Simulation summary

## orthorhombic NiAl3 (nickel trialuminide) (space group Pnma)
rev-vdW-DF2 results
energy of formation: -0.4 eV/atom
lab value: formation enthalpy = -36 kcal/mol (orthorhombic, 298 K)

## third transition state in the aqueous cleavage of the Si-O bond of Si(OSiH3)(OH)F-OSiH3 (a cluster model of SiO2) by water (helped by H3PO4), 3 further explicit waters, etchant at 1 mol/L, associative path; at this point: H transfer
B3LYP-D4/C-PCM results
Si-O distance (bond to the leaving group): 1.855 Å
magnitude of the imaginary frequency: 515 cm-1

## a free-standing (110) film of 8 cation layers cut from polar orthorhombic (Pca21) HfO2, polar axis c, with 3 × (O replaced by 2 F) on each face per 36 Å² cell
r2SCAN+rVV10 results
remark: not checked against measurements; it may have no barrier to the lower form; only metastable
spacing between cation layers 1 and 2 (counted from the surface, mean of both faces): 1.667 Å
spacing between cation layers 2 and 3 (counted from the surface, mean of both faces): 2.106 Å
spacing between cation layers 3 and 4 (counted from the surface, mean of both faces): 1.567 Å
spacing between cation layers 4 and 5 (counted from the surface, mean of both faces): 2.043 Å

## orthorhombic TiSi2 (titanium disilicide) (space group Fddd), C54 phase, b < a < c, uniaxial tension along [101], all other stress components relaxed
r2SCAN meta-GGA results
transverse strain (perpendicular to the load and to [010], at 1% tensile strain): -0.4 %
transverse strain (perpendicular to the load and to [010], at 2.5% tensile strain): -1.0 %
transverse strain (perpendicular to the load and to [010], at 5% tensile strain): -1.8 %
transverse strain (perpendicular to the load and to [010], at 7.5% tensile strain): -2.5 %
transverse strain (perpendicular to the load and to [010], at 10% tensile strain): -3.2 %
transverse strain (perpendicular to the load and to [010], at 12.5% tensile strain): -3.9 %

## the gas-phase reaction ZrHCl3 → ZrCl3 + H
a collision-limit estimate on ωB97M(2)//PBE0-D3(BJ) results
remark: not checked against measurements
log10 of an upper bound on the high-pressure rate constant in s⁻¹ (200 °C): -15.1
log10 of an upper bound on the high-pressure rate constant in s⁻¹ (300 °C): -9.6
log10 of an upper bound on the high-pressure rate constant in s⁻¹ (400 °C): -5.8

## product complex for the gas-phase ligand-exchange reaction BCl3 + AlH3 → BHCl2 + AlH2Cl, spin multiplicity 1
r2SCAN-D4//ωB97X-D3(BJ) results
remark: not checked against measurements
enthalpy at 298 K relative to the separated reactants: -203.8 kJ/mol

## interfacial C at coincident Mo(001)/TiN(001), A = 0.79 nm² per solute, coincidence lattice of 8:9 surface meshes, azimuthal rotation 45°, TiN strained by -0.7% and -0.7%
DFT (PBEsol) results
remark: the same calculation in r2SCAN missed its lab check; an idealized interface, with no sites tried inside the TiN
Rice-Wang change in the work of separation per solute atom (negative if embrittling) (solute on the TiN fracture surface): 3.20 eV

## the reaction SiI3N(CH3)2* → N(CH3)2* + SiI3* on Si-terminated tetragonal WSi2(112)
harmonic transition-state theory on optB88-vdW//rev-vdW-DF2 results
remark: the same calculation in rev-vdW-DF2 missed its lab check on barriers; only an estimate, as no saddle converged; further bonds break past the saddle
log10 of the forward rate constant in s⁻¹ (200 °C): 9.6
log10 of the forward rate constant in s⁻¹ (300 °C): 10.1
log10 of the forward rate constant in s⁻¹ (400 °C): 10.4
log10 of the backward rate constant in s⁻¹ (300 °C, per site at unit coverages): -2.3
log10 of the reaction probability per collision from the gas (300 °C): 0.0

## a-InGaZnO4 cooled at a rate of 3 × 10¹² K/s, O atom (bonded to 1 In, 1 Ga and 2 Zn; 3.69 Å from the defect) at interstitial H (charge -1; as H on metal; nearest metals Zn at 1.8 Å, In at 2.0 Å, Zn at 2.1 Å, Ga at 3.1 Å and Ga at 3.4 Å)
r2SCAN meta-GGA results
remark: not checked against measurements; a learned potential made the glass; usually not the lowest form at this charge; includes a lasting rearrangement of the glass; without the cell's charged background, about 0.2 eV higher per unit of positive charge; with the core hole its sign may differ
initial-state O 1s binding-energy shift (relative to its element's mean in the defect-free film): 0.19 eV
initial-state O 1s binding-energy shift (relative to the same atom without the defect): -0.01 eV

## dissociation of an isolated FeCl2(CO)3 molecule into FeCl(CO)3 and Cl⁻ upon capture of a free electron
r2SCAN-D4//ωB97X-D3(BJ) results
remark: not checked against measurements; a ground state's spin is unsure
thermochemical threshold energy at 0 K: -1.61 eV

## cyclo[C(CHCH)CHCHCHCH](ads) + O(ads) → cyclo[C(CHC)CHCHCHCH](ads) + OH(ads) on Ni(111)
r2SCAN+rVV10//rev-vdW-DF2 results
remark: not checked against measurements
reaction energy (each species adsorbed separately): 0.08 eV

## cubic Ag (elemental silver) (space group Fm-3m), interstitial boron at an intrinsic stacking fault on the (111) plane, with respect to its lowest-energy site in the bulk
r2SCAN (VASP) results
remark: not checked against measurements
site energy (0.0 Å from the fault's middle, beside 6 Ag): -0.134 eV
site energy (2.4 Å from the fault's middle, beside 6 Ag): -0.058 eV
site energy (4.8 Å from the fault's middle, beside 6 Ag): 0.000 eV